Calculated properties

r²SCAN gives Co<sub>3</sub>H<sub>2</sub>Y [R-3m, #166] an elastic constant (C44) of 20.9 GPa and an elastic constant (C14) of 10.5 GPa. r2SCAN+rVV10 and r2SCAN predicts that SrMg2BiSb [P3m1] has a hole polaron mass of 0.49 m_e. r2SCAN + spin-orbit coupling predicts that MnSe [P6<sub>3</sub>mc, #186] has a magnetic anisotropy constant of 0.021 MJ/m³ and a magnetic anisotropy energy of 0.0067 meV per magnetic atom. GW (G0W0 from r2SCAN) predicts that PRhSb [P2<sub>1</sub>/c, #14] has a calculated band gap of 0.69 eV. r2SCAN + spin-orbit coupling predicts that Mg3VO4 [P2/c] has a magnetic anisotropy constant of 0.0090 MJ/m³ and a magnetic anisotropy energy of 0.0043 meV per magnetic atom. r2SCAN+rVV10 gives O<sub>7</sub>STe<sub>2</sub> [Pmn2<sub>1</sub>, #31] a switching barrier upper bound of 140 meV/atom and a polar well depth upper bound of 140 meV/atom. r2SCAN + spin-orbit coupling predicts that CdZn4Se5 [R3m] has a undoped conductivity over relaxation time (a, 600 K) of 1.4e-05 ×10¹⁸ per Ω m s and a undoped conductivity over relaxation time (c, 600 K) of 1.2e-05 ×10¹⁸ per Ω m s. G0W0 from HSE06 gives K2CuGa3Se6 [C2/c] (on the r2SCAN+rVV10 structure) a calculated band gap of 3.07 eV. HSE06 predicts that a H interstitial defect neighboring Ca incorporated on the La sublattice in rhombohedral perovskite AlLaO<sub>3</sub> has a metastable transition level above valence band (-1/-2) of 3.51 eV and a metastable transition level below conduction band (-1/-2) of 1.96 eV. r²SCAN gives the 193Ir Mössbauer spectrum of Ir3In2S2 [R-3m] a quadrupole splitting (Ir) of -0.71 mm/s, a field gradient Vzz (Ir) of -4.50 ×10²¹ V/m² and a field gradient's asymmetry (Ir) of 0.36. r²SCAN predicts that FeS<sub>2</sub>Ti<sub>6</sub> [P-62m, #189] has a Curie temperature of 178 K. r²SCAN predicts that AgAlLa<sub>4</sub> [P2<sub>1</sub>/m, #11] has an elastic constant (C46) of 3.7 GPa.